DFT results

Q: What does AM05 give for BeMn$_{3}$Te$_{4}$ [P3m1, trigonal] (remark: not the ground state; doubtful: it includes the strain energy of another functional's geometry)?
A: The ΔH$_{f}$ is 0.07 eV atom⁻¹.

Task: estimate the SCAN+rVV10 result for Ti$_{2}$SSe$_{2}$Te [P3m1, trigonal].
Answer: ΔH$_{f}$ -1.23 eV atom⁻¹